Rb1 Se4 Tl1 Y2 (space group P-6m2, No. 187) was studied in PET-OMat-S (machine-learned potential), where its cell volume per atom equals 30 Å^3/atom.